First-principles data

formula, functional, remark, "interlayer mass-transport rate per path, hopping mechanism, downward, at 25 °C [s⁻¹]", "interlayer mass-transport rate per path, hopping mechanism, downward, at 100 °C [s⁻¹]", "interlayer mass-transport rate per path, hopping mechanism, downward, at 250 °C [s⁻¹]", "interlayer mass-transport rate per path, hopping mechanism, downward, at 400 °C [s⁻¹]"
isolated Ni(ads) at step B (triangular microfacet) of Pd(111), transition-state theory on RPBE with PBEsol's prefactor, the same calculation in r2SCAN+rVV10 missed its lab check on barriers; the slab's magnetism may be an artefact, 63, 8700, 2.4e+06, 5.4e+07
"one Zr adatom at the A step of Al(111), the step with a square microfacet", transition-state theory on RPBE with r²SCAN+rVV10's prefactor, "the same calculation in r2SCAN+rVV10 missed its lab check on barriers; the adatom is metastable, as it's lower once it enters or rearranges the surface", 2.9e-08, 0.00028, 9.8, 3300